Crystal; Symmetry; Case; Theory; Remark; Result; measured
2H delafossite AlAuO2; -; -; MACE-MPA-0 (machine-learned potential); without LO-TO splitting; highest-frequency Γ mode without LO–TO splitting 648 cm^-1; -
AsCs2NO6; Pmm2; -; DFT-LDA; -; me* 0.79 m0; -
BCaCu; P-6m2; -; DFT-LDA; -; mean density of states in a window of roughly ±0.2 eV centred on EF 0.731 states/eV per atom; -
Ge2MnSe4; R-3m; under 2 GPa; r2SCAN meta-GGA; -; "mean density of states in a window of roughly ±0.2 eV centred on EF 0.380 states/eV per atom; electron spin polarization in an energy window around EF 48.59 %; largest single-site spin moment (m_max) 3.923 μB"; -
Ca2S3Sr; P-3m1; -; PET-OMat-S+D3(BJ) (machine-learned potential); -; "modulus of rigidity (Hill average) 38.76 GPa; isotropic Young's modulus in the Voigt–Reuss–Hill (VRH) scheme 95.07 GPa; elastic tensor component C11 105.5 GPa; elastic tensor component C12 28.90 GPa; elastic tensor component C13 38.34 GPa; elastic tensor component C33 99.47 GPa"; -
F6KLiPd; P312; -; mBEEF; -; calculated lowest direct band-gap energy E_dir 3.092 eV; -
NaTe2Tl; P-4m2; -; HSE06 hybrid DFT; -; average volume per atom 39.7 Å^3/atom; -
CuNbO3; C2/m; -; DD-RSH-CAM; -; calculated band gap 3.07 eV; band gap = 2.0 eV (monoclinic)
AlAsInP; Pmm2; +2% (001) biaxial strain; rSCAN; -; "elastic strain energy 6.077 meV atom⁻¹; average in-plane stress (tensile positive) 2.008 GPa"; -
ordered Ge0.5Si1.5C3; Cm; under 10 GPa; AM05; -; calculated band gap 0.00 eV; -
Al3AsInP3; Pmm2; +1.5% (001) biaxial strain; TM; -; average volume per atom 22.3 Å^3/atom; -
CaCl6MgTl2; R-3; -; GGA-PBEsol; doubtful; me* 0.62 m0; -
PtS4Se2SnZr; Cm; -; rev-vdW-DF2; doubtful: the cell and its end members may not have kept one structure; mixing enthalpy with respect to Cm ZrSn2S4Se2 and Cm ZrPt2S4Se2 0.027 meV atom⁻¹; -
AlNbTaV3; R3m; -; r²SCAN+D3(BJ); -; average volume per atom 14.9 Å^3/atom; -
RbSc2Cl7; Cmmm; +3% biaxial strain in the (001) plane; HSE06 hybrid DFT; -; calculated band gap 3.85 eV; -
AlAsB3P3; Pm; -; GFN1-xTB (tight binding); -; reciprocal of the direction-averaged inverse hole effective mass 0.253 m0; -